{"formula": "orthorhombic Y2ScRuGa3Ge2", "sg": "Amm2", "xc": "r2SCAN meta-GGA", "Bader volume averaged over Y sites [Å^3]": 15.5, "Bader volume averaged over Sc sites [Å^3]": 11.9, "Bader volume averaged over Ru sites [Å^3]": 22.4, "Bader volume averaged over Ga sites [Å^3]": 17.6, "Bader volume averaged over Ge sites [Å^3]": 26.3}
{"formula": "monoclinic Ca2MgIn2", "sg": "C2/m", "xc": "r2SCAN meta-GGA", "Mg–In nearest-neighbor distance [Å]": 2.88, "minimum In–In interatomic distance [Å]": 2.90, "Ca–In nearest-neighbor distance [Å]": 3.29}
{"formula": "rhombohedral Zn2In2O5", "sg": "R3m", "xc": "r2SCAN meta-GGA", "average electron effective mass [mₑ]": 0.20}
{"formula": "Ruddlesden-Popper Sr2TiO4", "sg": "I4/mmm", "xc": "r2SCAN meta-GGA", "number of electrons in occupied 3d states per Ti atom": 2.0, "barycentre of the filled part of the Ti 3d band referenced to the valence band edge Ev [eV]": -3.02, "number of electrons in occupied 2p states per O atom": 5.1, "barycentre of the filled part of the O 2p band referenced to the valence band edge Ev [eV]": -1.77}
{"formula": "monoclinic K2NbBr6", "sg": "P2_1/c", "xc": "r2SCAN+rVV10", "number of electrons in occupied 3p states per K atom": 6.0, "barycentre of the filled part of the K 3p band referenced to the valence band edge Ev [eV]": -13.66, "number of electrons in occupied 4d states per Nb atom": 3.7, "number of electrons in occupied 4p states per Br atom": 5.4, "barycentre of the filled part of the Br 4p band referenced to the valence band edge Ev [eV]": -3.15}
{"formula": "orthorhombic Y2CuSe", "sg": "Cmcm", "xc": "r2SCAN meta-GGA", "g(EF) [per eV per atom]": 0.52}
{"formula": "tetragonal CrFe2Co", "sg": "P4/mmm", "xc": "r2SCAN meta-GGA", "free-carrier plasma frequency [eV]": 4.43, "vF,rms [×10⁵ m/s]": 3.77, "bulk resistivity × electron mean free path [×10⁻¹⁶ Ω m²]": 10.6, "lowest free-carrier plasma energy [eV]": 3.59, "maximum plasma frequency [eV]": 4.80, "best-axis ρλ [×10⁻¹⁶ Ω m²]": 8.45}
{"formula": "tetragonal BaMgIrSi", "sg": "P4/nmm", "xc": "r2SCAN meta-GGA", "N_5d(EF) of Ba in states/(eV·Ba atom)": 0.55, "N_5d(EF) of Ir in states/(eV·Ir atom)": 0.17, "N_3p(EF) of Si in states/(eV·Si atom)": 0.16}
{"formula": "orthorhombic ordered AgTe0.5Se1.5", "sg": "Immm", "xc": "r2SCAN meta-GGA", "enthalpy of formation [eV per atom]": -0.07}
{"formula": "hexagonal La3AgAl3Sn2", "sg": "P-62m", "xc": "r2SCAN meta-GGA", "spectral reflectance R(λ) at 450 nm [%]": 55, "spectral reflectance R(λ) at 550 nm [%]": 56, "spectral reflectance R(λ) at 633 nm [%]": 58, "spectral reflectance R(λ) at 650 nm [%]": 57}
{"formula": "KCaZnBr5", "sg": "C2/c", "xc": "r2SCAN+rVV10", "mean Bader effective charge QB of K [e]": 0.87, "mean Bader effective charge QB of Ca [e]": 1.57, "mean Bader effective charge QB of Zn [e]": 1.04, "mean Bader effective charge QB of Br [e]": -0.70}
{"formula": "monoclinic Pb2Cu3B4O11", "sg": "P2/c", "xc": "r2SCAN+U", "Bader volume averaged over Pb sites [Å^3]": 24.8, "Bader volume averaged over Cu sites [Å^3]": 11.4, "Bader volume averaged over B sites [Å^3]": 1.4, "Bader volume averaged over O sites [Å^3]": 13.3}
{"formula": "tetragonal CaHfNbIr2", "sg": "I-4m2", "xc": "r2SCAN meta-GGA", "Bader volume averaged over Ca sites [Å^3]": 14.1, "Bader volume averaged over Hf sites [Å^3]": 15.0, "Bader volume averaged over Nb sites [Å^3]": 16.6, "Bader volume averaged over Ir sites [Å^3]": 30.2}
{"formula": "K2Mg3Cl8", "sg": "C2/m", "xc": "r2SCAN+rVV10", "mean Bader effective charge QB of K [e]": 0.87, "mean Bader effective charge QB of Mg [e]": 1.74, "mean Bader effective charge QB of Cl [e]": -0.87}
{"formula": "Zr3NiIr2Zn2Al", "sg": "Amm2", "case": "193Ir Mössbauer spectrum", "xc": "r2SCAN meta-GGA", "δ(Ir) relative to metallic Ir [mm/s]": 2.07}
{"formula": "orthorhombic Ti2VSbN", "sg": "Cmcm", "xc": "r2SCAN meta-GGA", "modulus of elasticity in shear [GPa]": 73.6, "elastic modulus [GPa]": 188, "negative ratio of transverse to axial strain": 0.28, "theoretical density [g/cm^3]": 6.44, "modulus of hydrostatic compression [GPa]": 141, "universal elastic anisotropy index": 0.37}